Q: What does HSE06+D3 give for triclinic C₈H₁₀N₁₄O₄ (P1̄, No. 2) (+2% biaxial strain in the (001) plane)?
A: The longest H–neighbour distance in the first coordination sphere is 1.084 Å.

Task: estimate the HSE06+D3 result for monoclinic C₁₂H₆N₂O₂S (P2₁/c, No. 14) (at 4 GPa).
Answer: longest H–neighbour distance in the first coordination sphere 1.081 Å and change in cell volume -16.82 %

Q: What does HSE06+D3 give for monoclinic C₈H₈N₄O₂ (P2₁/c, No. 14) (at 1.5 GPa)?
A: The longest H–neighbour distance in the first coordination sphere is 1.092 Å and the change in cell volume is -7.349 %.

Q: What does r²SCAN+D3(BJ) give for triclinic C₄H₅N₃O₂ (P1, No. 1) (at 3 GPa)?
A: The longest H–neighbour distance in the first coordination sphere is 1.085 Å and the change in cell volume is -12.36 %.

Task: estimate the r²SCAN+rVV10 result for monoclinic C₁₀H₁₀Br₂N₂Pd (C2/m, No. 12) (-1% biaxial strain in the (100) plane).
Answer: longest H–neighbour distance in the first coordination sphere 1.085 Å and perpendicular strain ε⊥ along the (100) normal 1.297 %

Q: What does HSE06+D3 give for triclinic C₁₄H₁₂Br₄ (P1̄, No. 2)?
A: The longest H–neighbour distance in the first coordination sphere is 1.087 Å.

Task: estimate the r²SCAN+D3(BJ) result for triclinic C₈H₁₀N₂O₆ (P1, No. 1) (-1.2% uniaxial strain along [100]).
Answer: longest H–neighbour distance in the first coordination sphere 1.097 Å and mean transverse normal strain 0.483 %

Task: estimate the HSE06+D3 result for C10H18 (P21/c) (at 0.5 GPa).
Answer: longest H–neighbour distance in the first coordination sphere 1.100 Å and change in cell volume -4.086 %

Task: estimate the r²SCAN+D3(BJ) result for triclinic C₁₆H₈N₂ (P1̄, No. 2) (at 1 GPa).
Answer: longest H–neighbour distance in the first coordination sphere 1.082 Å

Task: estimate the r²SCAN+D3(BJ) result for monoclinic C₁₆H₁₀ZnN₄S₄ (C2, No. 5) (+1% biaxial strain in the (010) plane).
Answer: longest H–neighbour distance in the first coordination sphere 1.083 Å and perpendicular strain ε⊥ along the (010) normal -0.714 %

Task: estimate the HSE06+D3 result for triclinic C₁₈H₄F₄N₄S₄ (P1̄, No. 2) (at 1.5 GPa).
Answer: longest H–neighbour distance in the first coordination sphere 1.082 Å and change in cell volume -9.359 %

Task: estimate the r²SCAN+D3(BJ) result for C24H28N2O4 (C2/c) (at 2 GPa).
Answer: longest H–neighbour distance in the first coordination sphere 1.090 Å and change in cell volume -10.89 %

Task: estimate the r²SCAN+D3(BJ) result for Na2H11PO8 (Pmn21) (+1.5% uniaxial strain along [100]).
Answer: longest H–neighbour distance in the first coordination sphere 1.411 Å and mean transverse normal strain -0.405 %

Task: estimate the HSE06+D3 result for C14H10N4O4 (P-1) (at 0.5 GPa).
Answer: longest H–neighbour distance in the first coordination sphere 1.082 Å and change in cell volume -3.990 %

Task: estimate the r²SCAN+D3(BJ) result for C8H18N2O4 (C2/m) (at 4 GPa).
Answer: longest H–neighbour distance in the first coordination sphere 1.090 Å and change in cell volume -14.68 %

Task: estimate the HSE06+D3 result for C6H8N10O10 (P-1) (at 6 GPa).
Answer: longest H–neighbour distance in the first coordination sphere 1.026 Å and change in cell volume -17.33 %

Task: estimate the rVV10 result for triclinic C₁₅H₁₅N₃O₂ (P1̄, No. 2) (at 1 GPa).
Answer: longest H–neighbour distance in the first coordination sphere 1.101 Å and change in cell volume -5.968 %

Task: estimate the r²SCAN+D3(BJ) result for monoclinic C₇H₄NiO₂S₇ (C2/c, No. 15) (at 2 GPa).
Answer: longest H–neighbour distance in the first coordination sphere 1.090 Å and change in cell volume -9.981 %

Q: What does HSE06+D3 give for orthorhombic CH₃Cl₃Sn (Pnma, No. 62) (at 2 GPa)?
A: The longest H–neighbour distance in the first coordination sphere is 1.085 Å and the change in cell volume is -18.49 %.

Q: What does r²SCAN+D3(BJ) give for orthorhombic C₄H₁₀NO₅Re (Pca2₁, No. 29) (at 0.5 GPa)?
A: The longest H–neighbour distance in the first coordination sphere is 1.097 Å and the change in cell volume is -2.880 %.

Task: estimate the rVV10 result for triclinic C₇H₆ClNO₄S (P1̄, No. 2).
Answer: longest H–neighbour distance in the first coordination sphere 1.099 Å

Task: estimate the r²SCAN+D3(BJ) result for monoclinic CH₇N₇O₄ (Pc, No. 7) (+1.2% biaxial strain in the (001) plane).
Answer: longest H–neighbour distance in the first coordination sphere 1.018 Å

Q: What does HSE06+D3 give for C20H16Br2 (P-1)?
A: The longest H–neighbour distance in the first coordination sphere is 1.086 Å.

Q: What does r²SCAN+D3(BJ) give for C8H7Cl4N2O2 (P21/m) (at 3 GPa)?
A: The longest H–neighbour distance in the first coordination sphere is 1.089 Å and the change in cell volume is -11.31 %.

Q: What does r²SCAN+D3(BJ) give for C6H10N2O4 (Ibam) (at 4.5 GPa)?
A: The longest H–neighbour distance in the first coordination sphere is 1.079 Å and the change in cell volume is -10.73 %.

Q: What does r²SCAN+D3(BJ) give for triclinic C₁₆H₁₄IN₃S₂ (P1, No. 1)?
A: The longest H–neighbour distance in the first coordination sphere is 1.091 Å.

Task: estimate the HSE06+D3 result for C8H8ClNO6 (P-1) (at 2 GPa).
Answer: longest H–neighbour distance in the first coordination sphere 1.084 Å and change in cell volume -9.729 %

Q: What does HSE06+D3 give for monoclinic C₈H₁₀ (P2₁/c, No. 14) (at 1 GPa)?
A: The longest H–neighbour distance in the first coordination sphere is 1.093 Å and the change in cell volume is -7.821 %.

Q: What does r²SCAN+D3(BJ) give for triclinic C₉H₇As₃ (P1̄, No. 2) (at 2 GPa)?
A: The longest H–neighbour distance in the first coordination sphere is 1.088 Å and the change in cell volume is -15.35 %.

Q: What does rVV10 give for C6H14N2Te10 (P-1)?
A: The longest H–neighbour distance in the first coordination sphere is 1.747 Å.

Q: What does r²SCAN+D3(BJ) give for monoclinic C₃H₅N₅ (P2₁/c, No. 14) (at 2 GPa)?
A: The longest H–neighbour distance in the first coordination sphere is 1.088 Å and the change in cell volume is -10.22 %.

Task: estimate the rVV10 result for triclinic C₁₁H₁₇NO₃ (P1, No. 1) (+0.75% uniaxial strain along [001]).
Answer: longest H–neighbour distance in the first coordination sphere 1.105 Å and mean transverse normal strain -0.322 %